1. V4Fe5Al (space group P4/mmm): PET-OMat-S (machine-learned potential) G$_{VRH}$ 75.01 GPa, Hill-averaged Young's modulus 199.3 GPa, elastic constant C$_{11}$ 267.3 GPa, elastic constant C$_{12}$ 153.0 GPa, elastic constant C$_{13}$ 156.7 GPa, elastic constant C$_{33}$ 273.4 GPa
2. Ti6VMoC6N2 (space group Pm): PET-OMAD-S (machine-learned potential) G$_{VRH}$ 170.1 GPa, Hill-averaged Young's modulus 420.4 GPa, max. Γ phonon freq. (computed cell) 740.2 cm-1, excess enthalpy over a mechanical mixture of R3m Ti$_{3}$MoC$_{3}$N and R3m Ti$_{3}$VC$_{3}$N -1.554 meV atom⁻¹, Poisson's ratio (Hill) 0.236, longitudinal wave speed c$_{L}$ in a polycrystal 9.230 km s⁻¹
3. Ca4Ag16BiSb3 (space group P-43m): PET-MAD-S 1.6 (machine-learned potential) G$_{VRH}$ 17.77 GPa, Hill-averaged Young's modulus 48.93 GPa, max. Γ phonon freq. (computed cell) 211.8 cm-1, excess enthalpy over a mechanical mixture of F-43m CaAg$_{4}$Bi and F-43m CaAg$_{4}$Sb -0.357 meV atom⁻¹, Poisson's ratio (Hill) 0.377, longitudinal wave speed c$_{L}$ in a polycrystal 3.323 km s⁻¹
4. orthorhombic Ba$_{2}$SrAg (space group Pnma, no. 62): MACE-MPA-0 (machine-learned potential) G$_{VRH}$ 6.38 GPa, Hill-averaged Young's modulus 16.52 GPa, Poisson's ratio (Hill) 0.295, longitudinal wave speed c$_{L}$ in a polycrystal 2.299 km s⁻¹, transverse sound velocity v$_{t}$ of the polycrystalline aggregate 1.239 km s⁻¹, Debye temperature (elastic) 114.1 K
5. triclinic CuInSnTe$_{2}$Se$_{2}$ (space group P1, no. 1): PET-MAD-S 1.6+D3(BJ) (machine-learned potential) G$_{VRH}$ 17.66 GPa, Hill-averaged Young's modulus 45.02 GPa, max. Γ phonon freq. (computed cell) 216.7 cm-1, excess enthalpy over a mechanical mixture of I-4 CuInSnTe$_{4}$ and I-4 CuInSnSe$_{4}$ 6.117 meV atom⁻¹, Poisson's ratio (Hill) 0.275, longitudinal wave speed c$_{L}$ in a polycrystal 3.138 km s⁻¹
6. Ba3Ag2Zn4 (space group C2/m): PET-OMAD-S (machine-learned potential) G$_{VRH}$ 13.00 GPa, Hill-averaged Young's modulus 34.60 GPa, Poisson's ratio (Hill) 0.331, longitudinal wave speed c$_{L}$ in a polycrystal 2.937 km s⁻¹, transverse sound velocity v$_{t}$ of the polycrystalline aggregate 1.476 km s⁻¹, Debye temperature (elastic) 163.3 K
7. monoclinic Sc$_{4}$N$_{2}$O$_{3}$ (space group C2/m, no. 12): MACE-MPA-0+D3(BJ) (machine-learned potential) G$_{VRH}$ 84.91 GPa, Hill-averaged Young's modulus 215.9 GPa, max. Γ phonon freq. (computed cell) 727.8 cm-1, Poisson's ratio (Hill) 0.272, longitudinal wave speed c$_{L}$ in a polycrystal 8.352 km s⁻¹, transverse sound velocity v$_{t}$ of the polycrystalline aggregate 4.677 km s⁻¹
8. orthorhombic Ti$_{4}$W$_{4}$Co$_{4}$NiPt$_{3}$ (space group Immm, no. 71): MACE-MPA-0 (machine-learned potential) G$_{VRH}$ 88.76 GPa, Hill-averaged Young's modulus 236.2 GPa, max. Γ phonon freq. (computed cell) 257.1 cm-1, excess enthalpy over a mechanical mixture of Pmmm TiWCoPt and Pmmm TiWCoNi 4.306 meV atom⁻¹, Poisson's ratio (Hill) 0.331, longitudinal wave speed c$_{L}$ in a polycrystal 5.136 km s⁻¹
9. orthorhombic InAl$_{4}$AsSb$_{2}$P$_{2}$ (space group Imm2, no. 44): PET-OMat-S (machine-learned potential) G$_{VRH}$ 33.54 GPa, Hill-averaged Young's modulus 84.61 GPa, max. Γ phonon freq. (computed cell) 410.1 cm-1, excess enthalpy over a mechanical mixture of Imm2 InAl$_{4}$AsSb$_{4}$ and Imm2 InAl$_{4}$AsP$_{4}$ 35.97 meV atom⁻¹, Poisson's ratio (Hill) 0.261, Vickers hardness predicted by an empirical model 5.065 GPa
10. hexagonal HfCrAs (space group P-62m, no. 189): MACE-MPA-0 (machine-learned potential) (remark: doubtful: it relaxed to a cell whose proportions differ from the given one's by over 8%) G$_{VRH}$ 72.22 GPa, Hill-averaged Young's modulus 188.3 GPa, elastic constant C$_{11}$ 260.1 GPa, elastic constant C$_{12}$ 120.6 GPa, elastic constant C$_{13}$ 120.6 GPa, elastic constant C$_{33}$ 204.2 GPa
11. orthorhombic YScGa (space group Pnma, no. 62): PET-MAD-S 1.6 (machine-learned potential) G$_{VRH}$ 34.29 GPa, Hill-averaged Young's modulus 88.12 GPa, Poisson's ratio (Hill) 0.285, longitudinal wave speed c$_{L}$ in a polycrystal 4.937 km s⁻¹, transverse sound velocity v$_{t}$ of the polycrystalline aggregate 2.707 km s⁻¹, Debye temperature (elastic) 311.1 K
12. orthorhombic TaCu$_{2}$Co$_{3}$Al$_{3}$ (space group Amm2, no. 38): EAM (force field) (remark: doubtful: it relaxed to a cell whose proportions differ from the given one's by over 8%) G$_{VRH}$ 13.61 GPa, Hill-averaged Young's modulus 39.00 GPa, max. Γ phonon freq. (computed cell) 307.8 cm-1, Poisson's ratio (Hill) 0.432, longitudinal wave speed c$_{L}$ in a polycrystal 3.905 km s⁻¹, transverse sound velocity v$_{t}$ of the polycrystalline aggregate 1.348 km s⁻¹